At the r2SCAN+rVV10 level, tetragonal Cu2 Hf1 Ru1 S5 in I-4, No. 82 shows a formation energy of -0.86 eV/atom.

At the r2SCAN level, monoclinic Br8 Gd4 H3 K1 in Pm, No. 6 shows a formation energy of -1.71 eV/atom.

According to r2SCAN+rVV10, monoclinic Ga3 Se4 in P2/c, No. 13 has a formation energy of -0.66 eV/atom.

At the r2SCAN level, Li3ScNi2 in P3m1 shows a formation energy of -0.22 eV/atom.

According to r2SCAN, orthorhombic Ge1 O4 Pt1 in Cmmm, No. 65 (no spin) has a formation energy of -1.20 eV/atom.

At the r2SCAN level, monoclinic Bi2 Ca1 Se3 Te1 in C2/m, No. 12 shows a formation energy of -0.90 eV/atom.

According to r2SCAN+U+rVV10, monoclinic As1 O3 Ti1 in P2_1/c, No. 14 has a formation energy of -2.35 eV/atom.

According to r2SCAN, rhombohedral Ca1 Hg1 O2 in R-3m, No. 166 (no spin) has a formation energy of -1.92 eV/atom.

At the rev-vdW-DF2 level, orthorhombic N1 O2 in C222_1, No. 20 shows a formation energy of -0.17 eV/atom.

At the r2SCAN level, monoclinic O2 Sr1 Y1 in P2_1/m, No. 11 shows a formation energy of -3.10 eV/atom.

According to r2SCAN+rVV10, trigonal In2 S3 in P-3m1, No. 164 (no spin) has a formation energy of -0.73 eV/atom. Experimentally, In2 S3 (I41/amd) has a formation enthalpy of -355.8 kJ/mol (298 K).

According to r2SCAN, Ta5Ge in C2/m has a formation energy of -0.04 eV/atom.

At the r2SCAN+rVV10 level, Rb7K2Pt2C4I5 in C2/m shows a formation energy of -0.89 eV/atom.

According to r2SCAN, GaHfN in I4/mmm has a formation energy of -1.02 eV/atom.

At the r2SCAN level, triclinic Ba1 O5 Zn4 in P1, No. 1 shows a formation energy of -1.84 eV/atom.

At the r2SCAN+rVV10 level, monoclinic Ag2 Rh1 Se5 Si1 in C2/m, No. 12 shows a formation energy of -0.31 eV/atom.